Within RPBE + transition-state theory with r2SCAN vibrations, complex of one Si atom on an Mo site and one Mo vacancy in tetragonal Mo5Si3 (I4/mcm) (remark: the same calculation in r2SCAN missed its lab check on diffusion in compounds) is found to have a log10 Dd ∥ c (defect diffusivity in cm²/s, T = 300 °C) of -21.8.
Within LAK on r2SCAN geometries, an O atom (of a hydroxyl; neighbours Ga at 1.84 Å (which has 4 O), Zn at 2.15 Å (4 O), In at 2.64 Å (5 O); H at 0.994 Å; 0.99 Å from the defect) at interstitial H (charge -1; as a hydroxyl; nearest metals Ga at 2.3 Å, Zn at 2.6 Å, Ga at 2.7 Å, Zn at 2.9 Å and Zn at 3.3 Å) in amorphous In-Ga-Zn oxide (In:Ga:Zn = 1:3:2) (remark: such values missed their lab check; a learned potential made the glass; metals trap two of the electrons, and in HSE06 such forms are almost never as stable as charge +1) is found to have a C_Q (e²qQ/h) of ¹⁷O of 6.61 MHz and a quadrupolar asymmetry parameter ηQ of 0.70.